* alpha-cristobalite SiO2 (101) surface, single silanol coverage 4.9 /nm², reaction O-Cr(acac)2* + H2O → O-Cr(OH)(acac)* + Hacac (co-reactant's ligand exchange; following O-H* + Cr(acac)3 → O-Cr(acac)2* + Hacac; the grafted Cr is bonded to one O and one OH of the surface), lateral cell area of 1.63 nm²: r²SCAN+rVV10 length of the new Cr-O bond in the product 1.87 Å, length of the new H-O bond in the product 0.98 Å